First-principles data

We ran DFT-HSE06 on the V$_\text{O}^{×}$ defect in WTlOBr$_{4}$ (C2/m, #12) (cell size N$_{atoms}$ = 28) and found that its density of states within about 0.4 eV of the Fermi energy is 0.444 states/eV per atom.
We ran SevenNet-0 (machine-learned potential) on Sc$_{3}$Ru$_{2}$Co (Cmmm, #65) and found that its mean atomic volume is 16.2 Å3/atom.
When a (110)-oriented surface of Fe$_{5}$Co$_{4}$ (I4/mmm, #139) (slab thickness = 11.9 Å) is calculated with PBEsol+DMFT, the largest long-lived d-shell local moment in the paramagnetic state is 2.598 Bohr magnetons and the largest instantaneous d-shell magnetic moment is 2.797 Bohr magnetons.
We ran DFT-r2SCAN on Ga substituting for Ge in GeSi2O6 (C2/c) (1 in 4) and found that its total magnetization of the cell is 1 Bohr magnetons and its max. atomic spin moment m$_{s}$ is 0.149 Bohr magnetons.
We ran DFT-r2SCAN on Sr3Al2Sn4 (C2/m) and found that its lattice parameter a is 13.22 Å, its unit-cell parameter b is 4.518 Å and its lattice parameter c is 9.520 Å.
When a (010)-oriented surface of CdSiN$_{2}$ (Pna2$_{1}$, #33) (slab thickness = 6.7 Å) is calculated with HISS, the EA is 3.37 eV.
We ran SevenNet-0 (machine-learned potential) on the (010) surface of SrO2 (C2/c) (7.6 Å film) and found that its surface formation energy is 0.87 J/m2.
When the V$_\text{Hf}^{×}$ defect (site 1 of 3) in Hf$_{3}$Nb$_{3}$TiC$_{7}$ (Cm, #8) (cell size N$_{atoms}$ = 42) is calculated with DFT-r2SCAN, the density of states within about 0.4 eV of the Fermi energy is 0.268 states/eV per atom.
We ran DFT-PBEsol on a (10$\bar{1}$0)-oriented surface of ordered HfAs$_{0.5}$P$_{0.5}$ (R$\bar{3}$m, #166) (slab thickness = 5.3 Å) and found that its calculated bandgap energy is 0.00 eV.
When BaCuSO (Pmmm, #47) is calculated with HSE12s, the mean atomic volume is 20.1 Å3/atom.
We ran DFT-PBEsol on Cu8Te3SeS4 (P1) and found that its formation energy is -0.04 eV per atom.
We ran DFT (LDA) on a two-dimensional structure of HRhS$_{2}$ (Pmn2$_{1}$, #31) (3 layers thick) and found that its VBM depth below vacuum is 5.47 eV.
When the Ni$_\text{Ga}$ defect in full-Heusler Co$_{2}$MnGa (25% Ni doping) is calculated with DFT-HSE06, the density of states within about 0.4 eV of the Fermi energy is 0.295 states/eV per atom, the spin polarization near the Fermi level is -17.06 %, the total magnetization of the cell is 30.39 Bohr magnetons and the max. atomic spin moment m$_{s}$ is 3.958 Bohr magnetons.
When the (111) surface of Pd2P (Fm-3m) (13.0 Å film) is calculated with r2SCAN+D3(BJ)-ATM, the calculated bandgap energy is 0.00 eV.
We ran vdW-DF2 on a (100)-oriented surface of CdHg$_{4}$SSe$_{4}$ (I$\bar{4}$m2, #119) (slab thickness = 8.6 Å) and found that its VBM depth below vacuum is 5.70 eV.
When the Ge$_\text{Ga}$ defect (4-fold site) in Y$_{2}$Ir$_{4}$NiGa$_{3}$ (C222, #21) (1/9 substitution) is calculated with HISS, the density of states within about 0.4 eV of the Fermi energy is 0.383 states/eV per atom.
We ran DFT-PBEsol on a (110)-oriented surface of BaPdCuGa$_{2}$ (P4/nmm, #129) (slab thickness = 8.7 Å) and found that its density of states within about 0.2 eV of the Fermi energy is 0.634 states/eV per atom.
We ran DFT-HSE06 on a (110)-oriented surface of Ti$_{8}$Nb (I4/mmm, #139) (slab thickness = 12.3 Å) and found that its electron work function is 3.97 eV.
When ordered Hg$_{0.75}$Zn$_{0.25}$Te (I$\bar{4}$2m, #121) is calculated with DFT-r2SCAN, the mean atomic volume is 33.6 Å3/atom.
When Fe$_{7}$GaN$_{2}$ (Fm$\bar{3}$m, #225) is calculated with DFT-PBEsol, the density of states within about 0.4 eV of the Fermi energy is 1.120 states/eV per atom, the spin polarization near the Fermi level is -14.00 % and the max. atomic spin moment m$_{s}$ is 3.002 Bohr magnetons.
When a neutral Ta vacancy (site 3 of 3) in Ta5WAl2C4 (P-3m1) (48-atom cell) is calculated with r2SCAN+SOC, the density of states within about 0.4 eV of the Fermi energy is 0.353 states/eV per atom.
We ran DFT-PBEsol on the Ag$_\text{Au}$ defect in MgScPtAu (F$\bar{4}$3m, #216) (1/16 substitution) and found that its substitution energy is 0.76 eV.
When PtAu$_{5}$Sn$_{6}$Sb$_{6}$ (R3, #146) (near configuration) is calculated with DFT-r2SCAN (remark: doubtful: the reference from which the result counts may be unsound), the E$_{int}$ of the pair (< 0 for attraction) is 0.085 eV.
When Pt$_{5}$PbSi (P4/mmm, #123) is calculated with AM05, the density of states within about 0.4 eV of the Fermi energy is 0.233 states/eV per atom.
We ran DFT-PBEsol on a (110) slab of NbVMn$_{2}$ (around 10 angstroms thick, outermost manganese swapped out for iron) and found that its density of states within about 0.2 eV of the Fermi energy is 0.743 states/eV per atom.
We ran DFT (LDA) on Ir substituting for Hf in cubic Hf3N4 (I-43d) (1 in 12) (remark: doubtful: the moment doesn't fit the electron count, so bands are partly filled on this k-mesh) and found that its total magnetization of the cell is 0.884 Bohr magnetons and its max. atomic spin moment m$_{s}$ is 0.352 Bohr magnetons.
When the Sr$_\text{i}^{×}$ defect in Sr$_{8}$PtBi$_{5}$ (I$\bar{4}$, #82) (28-atom supercell, referenced to the pure elements) is calculated with DFT-r2SCAN, the defect formation enthalpy ΔH$_{f}$ is -0.24 eV.
When a (10$\bar{1}$0)-oriented surface of Nb$_{4}$Mo$_{3}$Ru$_{2}$ (P$\bar{3}$m1, #164) (slab thickness = 7.7 Å) is calculated with rVV10 (remark: doubtful), the density of states within about 0.2 eV of the Fermi energy is 0.958 states/eV per atom.
We ran r2SCAN+D3(BJ)-ATM on the V$_\text{Na}^{×}$ defect (site 2 of 2) in NaBaBO$_{3}$ (C2/m, #12) (48-atom supercell, referenced to the pure elements) and found that its defect formation enthalpy ΔH$_{f}$ is 4.33 eV.
When In$_{4}$SbTe$_{3}$ (I4/mmm, #139) is calculated with DFT-PBEsol, the density of states within about 0.4 eV of the Fermi energy is 0.349 states/eV per atom.
When Y$_{6}$PdCu$_{5}$ (Cmmm, #65) is calculated with PET-OMAD-S (machine-learned potential), the mean atomic volume is 20.2 Å3/atom.
We ran DFT-r2SCAN on LaPdAuIn (R3m) and found that its formation energy is -0.79 eV per atom.